Simulation summary

Au$_{2}$Ca$_{2}$GaMg$_{3}$ (space group Cm) by r2SCAN => Bader partial charge averaged over Ca sites 1.35 e, Bader partial charge averaged over Mg sites 1.12 e, Bader partial charge averaged over Au sites -2.71 e, Bader partial charge averaged over Ga sites -0.65 e
Be$_{2}$H$_{8}$NaRb$_{3}$ (space group P-3m1) by r2SCAN => pressure coefficient of the band gap dE_g/dP 21.0 meV/GPa, computed bandgap volume deformation potential α$_{V}$ -0.44 eV, computed volume deformation potential of the minimum direct band gap -0.71 eV, bulk modulus 21.0 GPa
Ag$_{3}$Co$_{2}$La$_{8}$ (space group C2/m) by r2SCAN => unscreened plasma frequency 2.08 eV, v$_{F}$,rms 2.30 ×10⁵ m/s, ρ$_{0λ}$ product 28.5 ×10⁻¹⁶ Ω m², ω$_{p}$,min 1.85 eV, ω$_{p}$,max 2.38 eV, resistivity–mean free path product along the best axis 23.3 ×10⁻¹⁶ Ω m²
CuH$_{6}$Na$_{2}$Rh (space group P-3m1) by r2SCAN => in-plane (ab) hole effective mass 2.4 m0, m$_{h}$* (∥ c) 0.51 m0
Ga$_{3}$Ir$_{2}$RhZn$_{3}$ (space group P-62m) by r2SCAN => ε′(633 nm) -1.7, absorptive part ε$_{2}$ of the complex permittivity for 633 nm light 12
C12H6N2O9Re2 (space group P-1) by r2SCAN+rVV10 => formation energy from the elements -0.52 eV/atom
Nb4AuC2 (space group Cmcm) by r2SCAN => average volume of niobium atoms by Bader partitioning 13.4 Å³, average volume of gold atoms by Bader partitioning 23.6 Å³, average volume of carbon atoms by Bader partitioning 12.1 Å³
Nb$_{2}$Ni$_{3}$Pt$_{4}$ (space group C2/m) by r2SCAN => DOS at the Fermi level (SOC included) 0.62 per eV per atom, cohesion energy calculated with SO coupling 5.74 eV/atom
NaLi8NSe3 (space group Pm-3m) by r2SCAN + spin-orbit coupling => valence-band spin-orbit splitting Δ$_{SO}$ 0.15 eV, VB spin splitting 0.00 meV, linear-in-k valence-band spin-splitting parameter 0.00 eV Å, conduction-band spin splitting 0.00 meV, k-linear conduction-band spin-splitting coefficient 0.00 eV Å
SbTa$_{2}$V (space group Ama2) by r2SCAN => average volume of tantalum atoms by Bader partitioning 17.1 Å³, average volume of vanadium atoms by Bader partitioning 12.3 Å³, average volume of antimony atoms by Bader partitioning 22.4 Å³
At$_{2}$Bi$_{3}$LiO$_{4}$ (space group Amm2) by r2SCAN => Bader partial charge averaged over Li sites 0.92 e, Bader partial charge averaged over Bi sites 1.79 e, Bader partial charge averaged over O sites -1.28 e, Bader partial charge averaged over At sites -0.58 e
SrSn$_{2}$Cl$_{6}$·5H$_{2}$O (space group C2/c) by r2SCAN+rVV10 => splitting of the top two valence bands 0.00 eV
La$_{2}$MgSi$_{3}$Zn$_{4}$ (space group P-4m2) by r2SCAN => interband ε$_{2}$ at 3 eV 21, interband ε$_{2}$ at 5 eV 7.4
IrAgZn2 (space group P4/mmm) by r2SCAN => ε′(633 nm) -2.2, absorptive part ε$_{2}$ of the complex permittivity for 633 nm light 11
F$_{2}$O$_{6}$P$_{2}$Te (space group P-3) by r2SCAN+rVV10 => in-plane (ab) hole effective mass 4.4 m0, m$_{h}$* (∥ c) 2.4 m0
Ba6BiSe2At3 (space group C2/m) by r2SCAN+rVV10 => formation energy from the elements -1.77 eV/atom
SrMg7Al5 (space group Imm2) by r2SCAN => interband ε$_{2}$ at 0.5 eV 144, interband ε$_{2}$ at 0.75 eV 93, interband ε$_{2}$ at 1 eV 67, interband ε$_{2}$ at 1.25 eV 49, interband ε$_{2}$ at 1.5 eV 35, interband ε$_{2}$ at 2 eV 21
ZnGe2F6 (space group C2/c) by r2SCAN => electron occupation of the 2p subshell per fluorine atom 5.6, occupied F 2p band center relative to the valence band maximum -3.87 eV
FeHO$_{14}$P$_{4}$Ra$_{2}$ (space group P1) by r2SCAN+U => maximum integrated spin magnetization within an atomic sphere 4.07 μ_B
Ba$_{2}$MgO$_{6}$Ru (space group Fm-3m) by r2SCAN => highest ν$_{NQR}$(O) 1.03 MHz
KAlGe3O8 (space group Cm) by r2SCAN => unsigned quadrupole coupling constant (QCC) of Al 3.56 MHz, highest ν$_{NQR}$(Al) 0.953 MHz
Mg$_{6}$NiRh$_{5}$ (space group Immm) by r2SCAN => resistivity × MFP, worst axis 11.0 ×10⁻¹⁶ Ω m²
MgIn2As2 (space group P63/mmc) by r2SCAN => G 29.3 GPa, Young's modulus of elasticity 74.8 GPa, Poisson's ratio ν 0.27, crystallographic density D$_{x}$ 5.40 g/cm³, bulk modulus 55.2 GPa, universal anisotropic index 0.30
Li4TiOsO6 (space group C2) by r2SCAN => effective hole mass 6° away from the [101] direction 2.6 m0, hole effective mass along the b axis 5.4 m0, effective hole mass 5° away from the [10−1] direction 28 m0